Computed values

[PBEsol] YPd5Te (P4/mmm): V/N = 17.8 Å³/atom
[HSE06] Ga2AlAs3 (I-4m2), +2% (001) biaxial strain, out-of-plane dimension fixed: theoretical direct gap Eg,dir = 1.381 eV
[AM05] CsKNaAu3Bi2 (R3m): V/N = 30.6 Å³/atom
[MACE-MPA-0 (machine-learned potential)] VFe2Ni (R-3m) (remark: doubtful: the cell is unstable against strain in DFT): elastic tensor component C11 = 255.4 GPa, elastic tensor component C12 = 160.1 GPa, elastic tensor component C13 = 95.19 GPa, elastic tensor component C33 = 288.3 GPa, elastic tensor component C44 = -25.51 GPa